Simulation summary

orthorhombic Y$_{3}$Ni$_{2}$Zn$_{9}$ [Immm]; DFT (r2SCAN); Zn–Zn nearest-neighbor distance: 2.48 Å; NN Ni–Zn separation: 2.50 Å; NN Y–Ni separation: 2.94 Å; NN Y–Zn separation: 2.94 Å